DFT results

At the DFT (LDA) level, zirconium(IV) selenide (#160) shows a cell volume per atom of 23.7 A^3/atom.